Within HSE06 on r²SCAN geometries, an H atom (neighbours Zn at 1.63 Å (which has 3 O), Zn at 1.85 Å (3 O); nearest O at 2.93 and 3.01 Å) at an O vacancy holding one H (charge +1; as H on metal; the missing O was bonded to 4 Zn; nearest metals Zn at 1.8 Å, Zn at 1.9 Å, Zn at 2.6 Å, Zn at 2.7 Å and Zn at 3.1 Å) in amorphous GaZnO_x (Ga/Zn = 1/5) (remark: such values missed their lab check, which had only other elements; a learned potential made the glass) is found to have a quadrupole coupling C_Q of ²H of 0.060 MHz and a field-gradient asymmetry η of 0.31.
A Hf–P defect pair (HfSi–PSi) in β-N4Si3 (charge 0, spin 1/2, about C1 symmetry, nucleus: Si with 4 N at 1.68 to 1.76 Å, 2.93 Å from the atom with the most spin) was studied in PBEsol on HSE06 geometries (remark: this charge is never the stable one), where its net spin on the atom (in its Voronoi cell) equals 0.070 electrons.
Within r²SCAN+rVV10, Pt single atom on free-standing 1L 1H-MoS2 with an opposite-face S divacancy at minimum separation, at 4% biaxial tensile strain (adsorbed state, 79-atom supercell of the sheet) is found to have a highest filled level relative to the vacuum (on the atom's side) of -5.75 eV and a lowest empty level relative to the vacuum (on the atom's side) of -5.07 eV.
Within RPBE//r²SCAN+rVV10, the reaction Hf* + F* + Hacac(g) → Hf(acac)* + HF(g) at a top Hf atom (originally bonded to 6 F) on HfOF2 in the amorphous phase (lateral cell area of 1.39 nm²) (remark: not checked against measurements; one site of one small amorphous model) is found to have a reaction energy of the ligand's uptake of 0.09 eV.
Within r²SCAN, an O atom (bonded to 3 In; 3.32 Å from the defect) at an O vacancy (charge +2; the missing O was bonded to 3 In; nearest metals In at 2.3 Å, In at 2.4 Å, In at 3.3 Å, In at 3.4 Å and In at 4.0 Å) in non-crystalline In2O3 (remark: not checked against measurements; a learned potential made the glass; includes a lasting rearrangement of the glass; without the cell's charged background, about 0.2 eV higher per unit of positive charge; with the core hole its sign may differ) is found to have an initial-state O 1s binding-energy shift (relative to its element's mean in the defect-free film) of -0.65 eV and an initial-state O 1s binding-energy shift (relative to the same atom without the defect) of -0.19 eV.
A Sc–Ti defect pair (ScAl–TiAl) in w-AlN (charge 0, spin 1/2, about Cs symmetry, nucleus: Al with 4 N at 1.87 to 1.89 Å, 3.23 Å from the atom with the most spin, mean of 2 alike) was studied in HSE06 (remark: the isotropic part lacks core polarization), where its isotropic ²⁷Al hyperfine coupling a equals 3.59 MHz and its axial ²⁷Al hyperfine coupling b (A∥ = a + 2b) equals 0.57 MHz.
Ba incorporated on the Ga sublattice (BaGa) in AlAs8Ga7 [F-43m, cubic] (ordered alloy, 24g site, CN = 4 (As), mean bond 2.46 Å) was studied in HSE06 (remark: not converged with the cell's size; spin-orbit coupling matters here, and is left out; not checked against measurements), where its transition level above valence band (+1/0) equals 0.43 eV and its transition level below conduction band (+1/0) equals 1.06 eV.
Within r²SCAN, a vacant oxygen site near the boundary between amorphous Al2O3 and the (-201) face of β-phase Ga2O3 (6.0 Å into the β-Ga2O3 from interface 1, total charge +2, reaction: H in the O vacancy + H on a nearby anion → the vacancy + H2) (remark: one path at one site in one model; not checked against measurements) is found to have a forward barrier of 1.14 eV, a reverse barrier of 0.56 eV and a reaction energy (final less initial state) of 0.58 eV.
Within r²SCAN+rVV10, Pca2₁ Hf0.5Zr0.5O2 with Y on 12.5% and W on 6.25% of the cation sites (stress-free, single Hf13Zr13Y4W2O64 special quasirandom structure, lowest-barrier path found without constraints for polarization reversal in 32 formula units) is found to have a volume per cation site (at the transition state) of 34.53 Å³ and a calculated band gap (at the transition state) of 3.0 eV.
Within r²SCAN, an interstitial Ta solute atom in hydrogen-containing amorphous silicon nitride (SiN:H, 20% H) (q = 0, ensemble mean over amorphous models, lowest-energy site in each) (remark: the glass is a bond-switching model) is found to have a Bader charge of Ta of 2.13 e and a net spin moment of 1 μB.
Within LC-ωPBE-D3(BJ)/SMD//B3LYP-D4, the aqueous cleavage of the Si-O bond of Si(OSiH3)2(O⁻)-OSiH3 (a cluster model of SiO2 in an alkali) by HF (3 extra explicit H2O, [etchant] = 1 M, associative pathway) (remark: this method missed its lab check) is found to have a Gibbs energy barrier at 25 °C (largest rise from the reactants or any minimum reached first) of 57.1 kJ/mol and a log10 of the Eyring rate per bond in s⁻¹ (25 °C, 1 mol/L of etchant) of 2.8.
Within PBEsol, the band of the Si-O stretch of OH bonded to Si (the higher in wavenumber of 2 such; one mode per cell) at the reacting site after the step O-SiH3* + H2O → O-SiH2(OH)* + H2 (earlier: SiH3(NiPr2) binds at O-H and loses NiPr2 as HNiPr2) on α-cristobalite SiO2(101) with 4.9 single silanols per nm² (1.6 nm² cell) (remark: such values missed their lab check in r2SCAN+rVV10; the product may have lower forms) is found to have a harmonic wavenumber of 942 cm-1.